Calculated properties

According to r2SCAN+rVV10, cubic Co7Cu (Fm-3m) (remark: doubtful) has a DOS within ~0.2 eV of E_F of 0.880 states/eV per atom.
According to rVV10, monoclinic Br3OW (C2/m) (+1% strain applied along the [100] axis) (remark: without LO-TO splitting) has a highest optical phonon frequency at Γ of 541 cm-1.